Computed values

formula, symmetry, case, theory, result
Sn2Ge2S3Se5, "P3m1, #156", "V_Ge^× (next to 6 Se), 36-atom simulation cell, with respect to the elemental phases", r2SCAN+D3(BJ), defect formation enthalpy ΔHf 3.1 eV
cubic perovskite strontium ferrate(IV), -, "Ga_Fe, 1 of 7 replaced", DFT-HSE06, mean density of states in a window of roughly ±0.4 eV centred on EF 0.067 states/eV per atom; DOS spin polarization near EF 71.02 %; M_tot per cell 23 μ_B; largest local magnetic moment (spin contribution) 3.439 μ_B